Computed values

Task: estimate the r²SCAN result for monoclinic (P21/c) ZrO2 with Eu on 6.25% of the cation sites and compensating vacancies on 1.56% of the O sites (stress-free, one quasi-random Zr30Eu2O63 cell).
Answer: ⟨ε^S⟩, static relative permittivity 20.0, lowest principal static dielectric constant at constant strain 16.9, second-largest principal static permittivity at constant strain 20.6 and maximum principal value of the clamped static dielectric tensor (constant strain) 22.4

Q: What does transition-state theory on r2SCAN+rVV10 give for one Pb atom adsorbed on the (0001) face of Ru whose fcc hollows are saturated with H (remark: this method missed its lab check on barriers; the prefactor is assumed, and may be tenfold off; only a scale, as the barrier is under 3 kT)?
A: The hopping rate per path in the easiest direction at 25 °C is 7.3e+11 s⁻¹, the hopping rate per path in the easiest direction at 100 °C is 1.4e+12 s⁻¹, the hopping rate per path in the easiest direction at 250 °C is 3.2e+12 s⁻¹ and the hopping rate per path in the easiest direction at 400 °C is 5.4e+12 s⁻¹.

Task: estimate the LAK on r2SCAN geometries result for a Zn atom (bonded to 4 O; 2.78 Å from the defect) at interstitial H (charge -1; as a hydroxyl; nearest metals Zn at 2.2 Å, In at 2.4 Å, In at 2.6 Å, Zn at 2.7 Å and Zn at 2.8 Å) in amorphous indium gallium zinc oxide with an atomic ratio of In:Ga:Zn = 2:1:3 (remark: such values missed their lab check; a learned potential made the glass; it may ionize in a larger cell; metals trap two of the electrons, and in HSE06 such forms are almost never as stable as charge +1).
Answer: C_Q(⁶⁷Zn) 27.1 MHz

Q: What does optB88-vdW//rev-vdW-DF2 give for the reaction Rh(acac)(cod)* → Rh(cod)* + acac* on Rh(100) (acac: acetylacetonate, cod: 1,5-cyclooctadiene) (remark: this method puts whole depositions too far uphill)?
A: The reaction energy with each species adsorbed separately is -0.32 eV.